| formula | space group | theory | remark | volume [Å³/atom] |
|---|---|---|---|---|
| ZnCuAuTi | F-43m, no. 216 | LDA | - | 14.0 |
| LaHTe2 | P2_1/m, no. 11 | SevenNet-0 (machine-learned potential) | doubtful: it relaxed to a cell whose proportions differ from the given one's by over 8% | 31.5 |
| ordered In0.5Al0.25Ga0.25S | I-42m, no. 121 | rVV10 | - | 23.9 |
| NbW2VSi8 | P4/mmm, no. 123 | vdW-DF | - | 14.3 |
| SnNbSc | P4/nmm, no. 129 | r2SCAN+D3(BJ) | - | 21.3 |
| IrSrNaH6 | P3m1, no. 156 | TM | - | 11.0 |
| La6Ti3O2 | I4/mmm | r2SCAN+rVV10 | - | 26.0 |
| ordered Mg0.2Cd0.8Te | I-4m2, no. 119 | r2SCAN | - | 34.9 |